First-principles data

Cu2HfIn (Fm-3m), (110) facet, slab: large by RPBE -> energy of fluorine adsorption with the revised Perdew–Burke–Ernzerhof (RPBE) functional -2.051 eV
Cu3Be (P4/mmm), (001) surface, slab: large by RPBE -> energy of fluorine adsorption with the revised Perdew–Burke–Ernzerhof (RPBE) functional -0.292 eV
Hf2Ta2C3 (C2/m), (31-1) facet, slab: large by RPBE -> energy of fluorine adsorption with the revised Perdew–Burke–Ernzerhof (RPBE) functional -1.69 eV
ZrNbAg (P4/nmm), (001) facet, slab: large by RPBE -> energy of fluorine adsorption with the revised Perdew–Burke–Ernzerhof (RPBE) functional -1.007 eV
Zr3Cd4 (I4/mmm), (001) facet, slab: large by RPBE -> energy of fluorine adsorption with the revised Perdew–Burke–Ernzerhof (RPBE) functional -0.54 eV
Mo2CuAl5 (P4/mmm), (112) facet, slab: large by RPBE -> energy of fluorine adsorption with the revised Perdew–Burke–Ernzerhof (RPBE) functional -1.22 eV
InMo3Te3 (P6_3/m), (10-10) facet, slab: large by RPBE -> energy of fluorine adsorption with the revised Perdew–Burke–Ernzerhof (RPBE) functional -0.79 eV, *NH2 adsorption energy ΔE from RPBE 0.41 eV, ΔE(*F) − ΔE(*NH2) (GGA-RPBE) -1.20 eV